beta-Ga2O3 (space group C2/m), point defect Hg_Ga, most stable geometry for each charge state / HSE06 (remark: the supercell may bias an open shell's anisotropy; not checked against measurements) / lowest principal value of the elastic dipole (positive if it expands the crystal) (charge +1, Fermi level at the valence band top): 8.4 eV / middle principal value of the elastic dipole (positive if it expands the crystal) (charge +1, Fermi level at the valence band top): 11.6 eV / highest principal value of the elastic dipole (positive if it expands the crystal) (charge +1, Fermi level at the valence band top): 13.0 eV
elementary step SiH3OH* + * → SiH3* + OH* on Mo(110) / RPBE//rev-vdW-DF2 (remark: not checked against measurements) / reaction energy (each species adsorbed separately): -0.07 eV
gas-phase dissociative ionization e⁻ + WCp(CO)(NO) → WCp(CO)⁺ + NO + 2 e⁻ / B2GP-PLYP-D3(BJ)//ωB97X-D3(BJ) (remark: not checked against measurements; a ground state's spin is unsure) / thermochemical threshold energy at 0 K: 10.96 eV
gas-phase NbF5 + AlH3 ligand-exchange product complex before dissociation into NbHF4 and AlH2F, singlet spin state / ωB97M-V//ωB97X-D3(BJ) (remark: not checked against measurements) / enthalpy at 298 K relative to the separated reactants: -146.3 kJ/mol
reaction Rh(acac)3* → Rh(CH3C(O)CHC(CH2)O)(acac)2* + H* on Rh(111) precovered with 10.2 Si per nm², 1.57 nm² cell, acac: acetylacetonate / harmonic transition-state theory on RPBE//rev-vdW-DF2 (remark: the barrier may be too high, as the path starts above the reactants' lowest state; the surface itself rearranges; may be too fast, as any rise to the separated fragments isn't counted) / log10 of the reaction probability per collision from the gas (300 °C): -27.9
gas-phase dissociation Ga(iPr) → Ga + iPr / CCSD(T)//ωB97X-D3(BJ) (remark: not checked against measurements) / bond dissociation energy at 0 K: 2.28 eV
beta-Si3N4, point defect Vac_Si, charge -1, spin 1/2, about C1 symmetry, nucleus: N with 2 Si at 1.69 Å, with the most spin / HSE06 / principal ¹⁴N hyperfine value (smallest in size): -3.21 MHz / principal ¹⁴N hyperfine value (middle in size): -4.57 MHz / principal ¹⁴N hyperfine value (largest in size): 107 MHz / core-polarization part of the isotropic ¹⁴N hyperfine coupling: -36.5 MHz
wurtzite GaN with Ca on 8.33% of the cation sites and Si on 8.33% of the cation sites, (0001) film at +2% biaxial strain, one quasi-random Ga40Ca4Si4N48 cell / r²SCAN+rVV10 (remark: not checked against measurements) / static permittivity perpendicular to c (at fixed strain): 10.89 / static permittivity along c (at fixed strain): 11.22
gas-phase reaction Zr(NMe2)3(O2CH) → ZrH(NMe2)3 + CO2 / ωB97M-V//PBE0-D3(BJ) (remark: not checked against measurements; the saddle lies below the separated products) / activation enthalpy at 298 K (one step): 181.6 kJ/mol / Gibbs energy of activation at 298 K and 1 bar (one step): 182 kJ/mol / Gibbs energy of activation at 500 K and 1 bar (one step): 182 kJ/mol / Gibbs energy of activation at 700 K and 1 bar (one step): 182 kJ/mol
amorphous SiOCN (hydrogen content 11 at.%, cell composition Si40O40N18C10H14), one Xe atom, deepest energy well in a single cell, centered 2.91 Å from the closest atom of the undisturbed matrix, with a closest contact of 2.91 Å between Xe and H / rev-vdW-DF2 on r²SCAN+rVV10 geometries (remark: not checked against measurements; the glass is a bond-switching model) / solution energy (from the free gas, negative if bound): -0.38 eV
clean amorphous Al2O3, reaction O-[C4H12NSi]* + MoO2Cl2 → O-MoOCl2(O[C4H12NSi])* at a full inhibitor layer of (dimethylamino)trimethylsilane (bound by SiMe3(NMe2) → SiC4H12N* + CH3*; 0.9 per nm²), 1.11 nm² periodic slab, gas held at 10 Pa / transition-state theory on r²SCAN+rVV10 (remark: not checked against measurements; an unconfirmed saddle; one patch of a glass that a learned potential made; with estimated vibrations) / log10 of the prefactor of the reaction from the adsorbed state in s⁻¹ (400 °C): 13.2 / log10 of the rate constant of the reaction from the adsorbed state in s⁻¹ (400 °C): -7.6
free-standing 2H-MoSe2 monolayer with an adsorbed Co atom / dielectric-dependent range-separated hybrid r²SCAN / most stable charge with Fermi level in mid gap: 1 e / highest stable charge: 1 e / lowest stable charge: 0.00 e
gas-phase dissociation MeOH → CH3 + OH, parent molecule: methanol / ωB97M-V//ωB97X-D3(BJ) (remark: not checked against measurements) / bond dissociation energy at 0 K: 3.89 eV
alpha-cristobalite SiO2 (101) surface, single silanol coverage 4.9 /nm², reaction O-Ru(EtCp)* + H2O + H2O → O-Ru(OH)* + EtCpH + H2O (co-reactant's ligand exchange; following O-H* + Ru(EtCp)(dmpd) → O-Ru(EtCp)* + Hdmpd; the grafted Ru is bonded to one O and one OH of the surface; dmpd = 2,4-dimethylpentadienyl), surface supercell of 1.63 nm² / r²SCAN+rVV10 / H-O distance at the transition state (a bond that the reaction forms): 1.08 Å / H-C distance at the transition state (a bond that the reaction forms): 1.79 Å / Ru-O distance at the transition state (a bond that the reaction forms): 2.07 Å / O-H distance at the transition state (a bond that the reaction breaks, shorter of two): 1.37 Å / O-H distance at the transition state (a bond that the reaction breaks, longer of two): 1.39 Å / Ru-C distance at the transition state (a bond that the reaction breaks, shortest of 5): 2.11 Å
gas-phase reaction Si(iPr)4 → Si(iPr)3 + iPr / r²SCAN-D4//PBE0-D3(BJ) / bond dissociation enthalpy at 298 K: 303.0 kJ/mol
clean In2O3(111) slab with the bixbyite structure, top In atom (originally bonded to 5 O) carrying 3 Cl and 1 PEt3 (the surface has 3 H on its O atoms), cell area 1.78 nm² / r²SCAN+rVV10 (remark: a state may be metastable) / Bader charge of the In atom: 1.54 e / total Bader charge of the ligands: -1.52 e / outward displacement of the In atom: 2.38 Å / length of the In atom's shortest bond to the surface: 2.10 Å / number of the In atom's remaining bonds to the surface: 1